When La2 Pd2 Pt1 in No. 71 is calculated with r2SCAN meta-GGA, the elastic stiffness constant C44 is 9.9 GPa, the elastic stiffness constant C55 is 27.5 GPa and the elastic stiffness constant C66 is 35.4 GPa.
We ran r2SCAN meta-GGA on Al3 N1 O3 in No. 62 and found that its elastic stiffness constant C11 is 487 GPa, its elastic stiffness constant C12 is 63.6 GPa, its elastic stiffness constant C13 is 167 GPa, its elastic stiffness constant C22 is 463 GPa, its elastic stiffness constant C23 is 174 GPa and its elastic stiffness constant C33 is 354 GPa.